DFT results

compound & symmetry & case & theory & remark & result \\
\hline
dissociation of adsorbed CCO into adsorbed C2 and O on O-precovered Mo(110) (10.7 O atoms per nm²) & - & in-plane cell area 1.12 nm² & optB88-vdW//rev-vdW-DF2 & not checked against measurements; the layer rearranges into a higher form than its reference, and a lower one may exist; the layer has a lower arrangement that the search missed & reaction energy (each species adsorbed separately) 0.10 eV \\
the gas-phase dissociative electron attachment e⁻ + AlMe2(SiCl3) → AlMe2⁻ + SiCl3 & - & - & PBE0-D3(BJ)//ωB97X-D3(BJ) & not checked against measurements & thermochemical threshold energy at 0 K 2.30 eV \\
amorphous InGaZnO$_4$ & - & O atom (neighbours Ga at 2.04 Å (which has 5 O), In at 2.05 Å (5 O), In at 2.18 Å (6 O); 2.61 Å from the defect) at interstitial H (charge -1; as H on metal; nearest metals Zn at 1.7 Å, Zn at 1.7 Å, In at 2.6 Å, Ga at 3.3 Å and Zn at 3.3 Å) & r²SCAN & not checked against measurements; a learned potential made the glass; usually not the lowest form at this charge; without the cell's charged background, about 0.2 eV higher per unit of positive charge; with the core hole its sign may differ & initial-state O 1s binding-energy shift (relative to its element's mean in the defect-free film) -0.71 eV; initial-state O 1s binding-energy shift (relative to the same atom without the defect) -0.63 eV \\
aqueous cleavage of the Ti-N bond of Ti(NH2)3-NHTi(NH2)3 (a cluster model of a nitrogen-rich nitride of Ti) by HO2⁻ (keeping its O-O bond) & - & 1 M etchant, +3 explicit H2O, direct reaction, no adduct formed & ωB97M-V/SMD//B3LYP-D4 & this method missed its lab check; the metal has fewer neighbors than in many solids, so may react far more easily than its film; the metal may hold too few waters; ωB97M-V's barriers on metals are below measured ones; forms with a further bridge, which can be much lower, were left out & Gibbs energy barrier at 25 °C (largest rise from the reactants or any minimum reached first) 28.6 kJ/mol; log10 of the Eyring rate per bond in s⁻¹ (25 °C, 1 mol/L of etchant) 7.8 \\
Li–Tc pair (neutral atoms, isolated) & - & lowest state found, impact parameter b = 0, vs. E$_{cm}$ & scalar-relativistic MP2 & not checked against measurements & distance of closest approach (at 1000 eV) 0.3183 Å; distance of closest approach (at 3000 eV) 0.1842 Å \\
IrO$_2$ & P4$_2$/mnm & orientation-averaged, single crystal, diffuse surface scattering (p = 0) & r²SCAN + SOC + a Boltzmann size-effect model & not checked against measurements; its bulk resistivity comes from a calculation that missed its lab check & thin-film resistivity at 295 K (5 nm thick) 27.9 μΩ cm; thin-film resistivity at 295 K (10 nm thick) 21.0 μΩ cm; thin-film resistivity at 295 K (20 nm thick) 17.2 μΩ cm; thin-film resistivity at 295 K (50 nm thick) 15.0 μΩ cm \\
gas-phase dissociation Rh(Me-amd)2 → Rh(Me-amd) + Me-amd & - & Me-amd: N,N'-dimethylacetamidinato & ωB97M-V//ωB97X-D3(BJ) & not checked against measurements; a ground state's spin is unsure & bond dissociation energy at 0 K 3.86 eV \\
hydroxylated SiO$_2$(101) in the α-cristobalite phase with 4.9 single (Q³) silanol sites per nm² & - & MoO2Cl2 adsorbed on a full inhibitor layer of (dimethylamino)trimethylsilane (bound by SiMe3(NMe2) + H* → SiC3H9* + C2H7N; 2.5 per nm²), less one molecule per cell,, 1.63 nm² supercell, gas pressure 10 Pa & transition-state theory on HSE06-D3(BJ)//r²SCAN+rVV10 & not checked against measurements; with estimated vibrations & log10 of the equilibrium fractional coverage by the intact molecule, ignoring reactions (400 °C) -7.8 \\